Calculations on SrCaMgZn in P4mm, tetragonal with r2SCAN yield an optical absorption per unit volume of a small spherical particle in water between 400 and 700 nm of 36 μm²/μm³ and an optical absorption per unit volume of a small spherical particle in water between 700 and 1350 nm of 7.4 μm²/μm³.
With r2SCAN, we obtain for Au4In3Sn3 in Cm a ρλ product along the least favorable axis of 25.9 ×10⁻¹⁶ Ω m².
Calculations on BaY2Ni4Ga2 in C2/m with r2SCAN yield an avg. Bader vol. (Ba) of 25.5 Å³, an avg. Bader vol. (Y) of 17.0 Å³, an avg. Bader vol. (Ni) of 18.1 Å³ and an avg. Bader vol. (Ga) of 20.0 Å³.
With r2SCAN, we obtain for Pb2EuAtF5 in P4/nmm a ρλ product along the least favorable axis of 476 ×10⁻¹⁶ Ω m² and a transport spin polarization of 5 %.
With r2SCAN, we obtain for HfZrAl2 in Amm2, orthorhombic a shortest Al–Al bond length of 2.63 angstrom, a nearest-neighbour bond length d(Hf–Al) of 2.87 angstrom and a nearest-neighbour bond length d(Zr–Al) of 2.88 angstrom.
With r2SCAN, we obtain for BiPt2O6 in P-31m, trigonal an unscreened plasma frequency of 2.31 eV, a r.m.s. Fermi speed of 3.33 ×10⁵ m/s, a ρ_0 × λ of 33.4 ×10⁻¹⁶ Ω m², a minimum plasma energy ħω_p of 1.90 eV, a max. plasma freq. of 2.97 eV and a resistivity–mean free path product along the best axis of 22.4 ×10⁻¹⁶ Ω m².
With HSE06, we obtain for BaErAgSe3 in Cmcm, orthorhombic (remark: 4f levels left out) a calculated VBM–CBM gap of 2.0 eV.
With r²SCAN+U, we obtain for 8H-BaMnO3 in P63/mmc an avg. Bader vol. (Ba) of 21.9 Å³, an avg. Bader vol. (Mn) of 6.6 Å³ and an avg. Bader vol. (O) of 12.4 Å³.